Calculated properties

* barium scandium oxide Ba3Sc4O9 [No. 166]: GW (G0W0 from r2SCAN) computed bandgap 5.48 eV
* calcium iridium gallium silicide CaIr2GaSi [No. 129]: r2SCAN imaginary part of the interband dielectric function at 3 eV 12, imaginary part of the interband dielectric function at 5 eV 5.7
* intermetallic Sc2Pt2Ga3Al [No. 8]: r2SCAN elastic tensor component C11 230 GPa, elastic tensor component C12 84.4 GPa, elastic tensor component C13 78.3 GPa, elastic tensor component C22 221 GPa, elastic tensor component C23 119 GPa, elastic tensor component C33 159 GPa
* LiVPO4 [No. 63]: r2SCAN+U E above hull 0.0 meV atom⁻¹, theoretical density 3.59 g/cm³